an isolated pair of neutral Br and La atoms, lowest electronic state found, head-on collision, by centre-of-mass energy
functional: scalar-relativistic PBE0
remark: not checked against measurements
minimum interatomic separation R_min in a collision at 1000 eV: 0.689 Å
minimum interatomic separation R_min in a collision at 3000 eV: 0.4854 Å

dissociative electron ionisation of an isolated GeHFCl molecule giving neutral GeHF, Cl⁺ and 2 outgoing electrons
functional: r2SCAN-D4//ωB97X-D3(BJ)
remark: not checked against measurements
thermochemical threshold at 0 K: 15.84 eV

reaction Mo(N(CH3)2)4* → Mo(N(CH3)2)3* + N(CH3)2* on Si-terminated tetragonal MoSi2(112) precovered with 15.7 Si per nm², 1.65 nm² of surface per periodic cell
functional: rev-vdW-DF2
remark: this method puts whole depositions too far uphill; the surface itself rearranges; the layer rearranges into a lower form than its reference; an adsorbed state may be short-lived; the search may have missed a lower arrangement of the layer; the layer is metastable
surface reaction energy ΔE, each adsorbate in its own cell: -1.49 eV

monoclinic IGZO (InGaZnO4) in P2/m, Co_Ga, cation-ordered structure, total magnetic moment 4 μB for q = 0 and 3 μB for q = -1
functional: r2SCAN meta-GGA
remark: such values missed their lab check
relaxation energy in charge state 0, from the equilibrium geometry of charge state -1: 0.83 eV
Huang–Rhys factor in charge state 0, starting from the geometry of charge state -1: 21
effective phonon energy at charge 0, 0/-1 configuration coordinate: 32 meV
relaxation energy in charge state -1, from the equilibrium geometry of charge state 0: 0.82 eV
Huang–Rhys factor in charge state -1, starting from the geometry of charge state 0: 21
effective phonon energy at charge -1, 0/-1 configuration coordinate: 31 meV

cleavage of the Si–O bond in Si(CH3)2F-OSiH3, a molecular model of low-k organosilicate glass, by the F⁻ ion in water, 3 added explicit waters, c(etchant) = 1 mol/L, along the associative path
functional: ωB97M-V/C-PCM//B3LYP-D4
remark: this method missed its lab check; the change with temperature is unreliable
log10 of the reaction rate per bond in 1/s from the Eyring equation at 80 °C with 1 M etchant: 0.7

ordinary Si–Si bond with additional S in the vicinity of the interface of SiO2 with (001) silicon (model 2), located in Si, interface 1 at a distance of 1.9 Å
functional: HSE06 hybrid DFT
remark: one site in one model
total spin moment in charge state +1: 1 Bohr magnetons
d_min of the S atom (bond to Si, q = +1): 2.178 Å
atomic charge of S in the intrinsic atomic orbital basis, charge state +1: -0.21 e
Hirshfeld spin population of the most spin-polarized atom, Si, charge state +1: 0.44 Bohr magnetons

a regular Zn-O bond near the interface of amorphous HfO2 on amorphous InGaZn4O7, 1.9 Å into the amorphous InGaZn4O7 from interface 2, total charge 0, reaction: Zn-O + H2 → Zn-H + H-O
functional: r2SCAN + transition-state theory with a kT/h prefactor
remark: one path at one site in one model; may include a change elsewhere in the stack; not checked against measurements
log10 kf (kf in s⁻¹, ZPE-corrected) at 125 °C: 3.8
log10 kf (kf in s⁻¹, ZPE-corrected) at 400 °C: 7.7

B-Ta2O5 in C2/c, Al on Ta's site
functional: r2SCAN meta-GGA
closest aluminum–oxygen distance, charge state 0: 1.79 Å
off-center displacement of Al (charge state 0): 0.18 Å
closest aluminum–oxygen distance, charge state -1: 1.86 Å
off-center displacement of Al (charge state -1): 0.19 Å

Si at the (10-11)[1-210] symmetric tilt grain boundary in hcp Ru, substituting for Ru, 1.52 solute atoms per nm²
functional: r2SCAN meta-GGA
minimum Si–Ru separation: 2.50 Å
net atomic charge of the Si solute from Bader analysis: 0.40 e
normal expansion relative to the clean grain boundary: -0.03 Å

CoHCl⁻ + Cl dissociation channel of electron attachment to an isolated CoHCl2 molecule
functional: ωB97M-V//ωB97X-D3(BJ)
remark: not checked against measurements
thermochemical threshold at 0 K: 0.55 eV

W_Si in Mo3Si(110) (Si termination, depth 3.2 Å)
functional: RPBE on rescaled rev-vdW-DF2 geometries
remark: the same calculation in rev-vdW-DF2 missed its lab check on pure metals
energy to replace one silicon atom with tungsten using the elemental solids as reservoirs: 2.04 eV

quartz (silica) in P3221, H_i–O_i pair, q = -1
functional: r2SCAN meta-GGA
net Bader charge of one oxygen atom located 0.6 Å from the centre of the defect: -1.43 e
net Bader charge of one silicon atom located 1.3 Å from the centre of the defect: 3.25 e
net Bader charge of one oxygen atom located 1.7 Å from the centre of the defect: -1.60 e
net Bader charge of one silicon atom located 2.3 Å from the centre of the defect: 3.21 e
net Bader charge of one oxygen atom located 2.5 Å from the centre of the defect: -1.62 e
net Bader charge of one oxygen atom located 2.6 Å from the centre of the defect: -1.61 e

AlN in P63mc, ordered alloy with C on 1 of 8 N sites, wurtzite structure, neutral Al8N7C cell of symmetry Cm, in shear on (10-10) along [-12-10], other stresses relaxed
functional: HSE06 on r2SCAN geometries
remark: the cell distorts with no load, and only one orientation of that was followed; on a coarse k-mesh that may miss the band edges
E_LUMO − E_HOMO at the r²SCAN σ_max (0 in case of carrier doping by the impurity): 0.54 eV

the aqueous equilibrium [TaO(OH)4(H2O)]⁻ + C6H8O7 ⇌ [Ta(C6H5O7)(OH)3]⁻ + 3 H2O, ligand, in any protonation state: citrate
functional: PBE0-D3(BJ)/SMD//B3LYP-D4 with 12 explicit outer waters
remark: not checked against measurements, and ωB97M-V/SMD's mean absolute error on binding constants is 1.8 log units
logarithm of the equilibrium constant (log_10 K) at 25 °C: 18.0

amorphous Ga-Zn-O with Ga:Zn = 1:1, Ga atom (neighbours O at 1.82, 1.83 and 1.85 Å; nearest metal Zn at 3.14 Å; 1.9 Å from the defect) at an O vacancy (charge +1; the missing O was bonded to 2 Ga and 1 Zn; nearest metals Ga at 1.8 Å, Ga at 1.9 Å, Zn at 2.6 Å, Ga at 3.5 Å and Ga at 3.8 Å)
functional: HSE06 on r2SCAN geometries
remark: a learned potential made the glass; this form is never the stable one in HSE06
atomic s spin population ρs in the PAW sphere: 0.036 electrons
p-orbital spin population in the atom's PAW sphere: 0.062 electrons
atomic d spin population ρd within the PAW radius: 0.012 electrons

the Σ27 (552)[1-10] symmetric tilt grain boundary in fcc Al
functional: GGA-PBEsol
remark: not checked against measurements
separation energy: 1.70 J/m²